[r²SCAN] trigonal SrMgCu2Si2 (P-3m1): reflection dip wavelength λ_dip = 650 nm, reflectivity at the dip = 30 %
[r²SCAN] Sc2Ir3Si (R-3m): reflection dip wavelength λ_dip = 570 nm, reflectivity at the dip = 54 %